1. amorphous-phase InGaZnO4, O atom (bonded to 3 In and 1 Zn at 2.08 to 2.21 Å), sample 5, generated by quenching, no defect introduced: LAK on r2SCAN geometries (remark: such values missed their lab check; a learned potential made the glass) ¹⁷O QCC (C_Q) 3.07 MHz